Calculated properties

Crystal, Space group, Case, Theory, Remark, Result
Zr2Sn3S5Se5, P3m1, "point defect Cl(S) (site 3 of 5), 1 out of 15", DFT-LDA, doubtful, net magnetic moment of the simulation cell (spin only) 0.000 Bohr magnetons; maximum local spin moment 0.000 Bohr magnetons
Mg3Cd3S4Te2, Cm, "point defect V(Te)^0 (next to 3 Cd and 1 Mg), supercell of 36 atoms", r²SCAN, -, computed largest Eg near the Fermi energy 1.515 eV; computed energy gap between occupied and unoccupied states 1.515 eV
CaAuAl2(001), Cmcm, thickness t = 7.0 Å, PET-MAD-S 1.6 (machine-learned potential), -, specific surface energy 1.3 J/m²
CsBeBr3, Cmc21, "point defect Te(Br) (next to 2 Be), 1 out of 18", DSH, doubtful, computed largest Eg near the Fermi energy 3.429 eV
Ti2WB2, P4/mbm, "(100) surface, 9.0 Å film", r²SCAN, -, mean nearest-neighbour distance 2.107 Å; separation of the film's two opposite outermost atomic planes 7.926 Å; smallest interatomic separation 1.738 Å
Li3NbO4, I-43m, "Ni substituting for Li, 1 in 12", DD-r2SCANH, -, computed energy gap between occupied and unoccupied states 2.534 eV; net magnetic moment of the simulation cell (spin only) 1 Bohr magnetons; maximum local spin moment 0.984 Bohr magnetons
ScNi2Pt3, Cmmm, -, GGA-PBEsol, -, computed band gap 0.0 eV
TiNb2Sb, P42/mmc, "Sn substituting for Sb, 1 in 8", r²SCAN, -, DOS near EF (about ±0.4 eV) 1.040 states/eV per atom